Simulation summary

* Al2SiO5-covered GaN(0001), model's 5 N atoms bonded to three Ga and one Si in the GaN in a stack: PBEsol on HSE06 geometries (remark: atoms' shifts narrowly missed their lab check; one small model of the interface) average initial-state nitrogen 1s core-level binding energy shift with respect to the mean line position within the GaN 0.00 eV, lowest initial-state contribution to the nitrogen 1s chemical shift from the mean peak position inside the GaN -0.29 eV, maximum nitrogen 1s binding-energy shift neglecting final-state relaxation, relative to the GaN-interior mean 0.49 eV